First-principles data

Formula & Symmetry & System & Theory & Remark & Result \\
\hline
AuHf4Ir & P4/mmm & uniaxial ε_[001] = +3%, ε⊥ = 0 & DFT-HSE06 & - & lowest optical phonon frequency at Γ (imaginary shown as negative) 60.22 1/cm \\
As3Ga5PSb & Imm2 & - & PET-MAD-S 1.6+D3(BJ) (machine-learned potential) & - & lowest optical phonon frequency at Γ (imaginary shown as negative) 55.22 1/cm; mean κ_lat (T = 300 K) 21.62 W/mK; isotopically pure lattice thermal conductivity κ_pure at 300 K, averaged over x, y and z 22.02 W/mK \\
Br5ClCs2Li4 & I-42m & [100], [001] shear strain component = +1.2% & DFT-PBEsol & - & lowest optical phonon frequency at Γ (imaginary shown as negative) 46.28 1/cm; mean clamped-ion dielectric constant 2.977; long-wavelength index of refraction (isotropic average) 1.725 \\
HgK2Se4Sn & I-42m & +3% biaxial strain parallel to (001), zero out-of-plane strain & DFT-r2SCAN & - & lowest optical phonon frequency at Γ (imaginary shown as negative) 34.75 1/cm \\
HfTi2Zn & P4/mmm & - & PET-MAD-S 1.6 (machine-learned potential) & doubtful: it relaxed to a cell whose proportions differ from the given one's by over 8% & lowest optical phonon frequency at Γ (imaginary shown as negative) 118.5 1/cm \\
AsIn6P3Sb2 & P1 & - & DFT-PBEsol & - & lowest optical phonon frequency at Γ (imaginary shown as negative) 40.19 1/cm \\
tetrapalladium sulfide & P-42_1c & - & DFT-HSE06 & - & lowest optical phonon frequency at Γ (imaginary shown as negative) 36.53 1/cm \\
Hg4MgSTe4 & I-4m2 & biaxial ε∥ = +1.5%, (001) plane & DFT-PBEsol & - & lowest optical phonon frequency at Γ (imaginary shown as negative) 15.04 1/cm \\
HfO8Sn3 & P2/m & - & DFT-r2SCAN & - & lowest optical phonon frequency at Γ (imaginary shown as negative) 93.10 1/cm; mean κ_lat (T = 300 K) 28.98 W/mK; isotopically pure lattice thermal conductivity κ_pure at 300 K, averaged over x, y and z 29.83 W/mK \\
FeHfNiSi2 & I-4m2 & - & DFT-PBEsol & - & lowest optical phonon frequency at Γ (imaginary shown as negative) 138.2 1/cm \\
magnesium metagermanate & P2_1/m & +3.6% biaxial strain parallel to (001), zero out-of-plane strain & HSE06+D3 & - & lowest optical phonon frequency at Γ (imaginary shown as negative) 84.05 1/cm \\
Cu3Au-type MnNi3 & - & biaxial ε∥ = -1.6%, (001) plane & DFT-PBEsol & - & lowest optical phonon frequency at Γ (imaginary shown as negative) 219.7 1/cm \\